an O vacancy near the interface of amorphous Al2O3 on amorphous InGaZn4O7, 3.8 Å into the amorphous InGaZn4O7 from interface 2, at a site bonded to 1 Ga + 1 In + 1 Zn
functional: TASK
remark: one site in one model; a metastable level in HSE06; the glass itself may hold the carrier; the defect moves or rebonds away from this site; a nearby site is lower; a lower state of another sort isn't counted; not converged with the cell's size; a lower structure may be missing; the same calculation in HSE06 missed its lab check
+2/+1 CTL referenced to the VBM of amorphous InGaZn4O7: 0.97 eV

near-interface oxygen vacancy in a-HfO2/a-InGaZn4O7, 0.6 Å deep in the a-InGaZn4O7 layer measured from interface 1, bonded to 1 Ga, 1 Hf and 1 Zn
functional: TASK
remark: one site in one model; one charge is only metastable; the glass itself may hold the carrier; a nearby site is lower; a lower state of another sort isn't counted; includes a wider rearrangement of the stack; not converged with the cell's size; a lower structure may be missing; the same calculation in HSE06 missed its lab check
+2/+1 CTL referenced to the VBM of amorphous InGaZn4O7: 2.42 eV